First-principles data

reaction Cu(hfac)(cod)* + O* → Cu(CF3C(O)CC(CF3)O)(cod)* + OH* on Cu(111), cod: 1,5-cyclooctadiene, hfac: hexafluoroacetylacetonate by RPBE//rev-vdW-DF2 (remark: this method puts whole depositions too far uphill) => reaction energy with each species adsorbed separately 0.44 eV
aqueous cleavage of the Si-O bond of Si(OSi(OH)3)(OH)2-OSi(OH)3 (a cluster model of SiO2) by HF2⁻, with 3 extra explicit water molecules and 1 M etchant, via an associative route other than the lowest route identified by LC-ωPBE-D3(BJ)/SMD//B3LYP-D4 (remark: this method missed its lab check) => effective activation Gibbs energy at 25 °C (maximum rise above the lowest preceding minimum, reactants included) 45.9 kJ mol⁻¹